Computed values

| Crystal | Space group | Case | Functional | Result |
|---|---|---|---|---|
| In6AlAs5Sb2 | P1 | neutral In-on-Sb antisite (next to 1 Al and 3 In), 28-atom cell, from the pure elements | r2SCAN | E_form 1.76 eV |
| La-Ag compound LaAg₄ | Cmcm | - | HSE06 | computed energy gap 0.00 eV |
| lithium strontium iron nitride (LiSr₂Fe₂N₃) | C2/c | Va_N (q = 0) center (3-fold site), 32-atom host supercell | PBEsol | density of states N(E) averaged over approximately EF ± 0.4 eV 0.469 states/eV per atom; spin polarization around the Fermi energy 1.59 %; net spin magnetisation per cell 0.143 Bohr magnetons; maximum local spin moment 1.644 Bohr magnetons |
| α-lead dioxide | Pbcn | Sc_Pb center, 1-in-8 replacement | r2SCAN | ΔE_sub -5.36 eV |